Computed values

With ωB97M-V//r²SCAN+rVV10, we obtain for the reaction O-Si(OMe)3* + H2O → O-Si(OH)(OMe)2* + MeOH (co-reactant's ligand exchange; following O-H* + Si(OMe)4 → O-Si(OMe)3* + MeOH; the grafted Si is bonded to one O of the surface) on amorphous SiO2 with 4.1 OH per nm² (1.45 nm² cell) (remark: not checked against measurements; one patch of a glass that a learned potential made) an adsorption energy before reaction (negative if bound) of -0.45 eV, a reaction energy (from the separated reactants to the separated products) of 0.27 eV, a reaction energy (from the separated reactants to the separated products, at the best site found) of 0.05 eV, a reaction energy (from the separated reactants to the adsorbed products, before desorption) of -0.08 eV and a desorption energy of the gaseous product of 0.35 eV.